Simulation summary

| Formula | Space group | System | Functional | Energy relative to the unstrained cell [meV/atom] | Mean in-plane stress, positive in tension [GPa] |
|---|---|---|---|---|---|
| Fe$_2$CoNiB$_4$ | Pm | (001) biaxial strain, ε = +1% | PET-OMat-S (machine-learned potential) | 2.037 | 4.085 |